With MACE-MPA-0 (machine-learned potential), we obtain for Ba4Sn3GeO12 (space group P1) an E_f of -2.28 eV atom⁻¹. With r2SCAN+SOC, we obtain for ordered AgHgPSe₃.₅S₀.₅ (space group P1) (remark: doubtful: it includes the strain energy of another functional's geometry) an E_f of -0.21 eV atom⁻¹.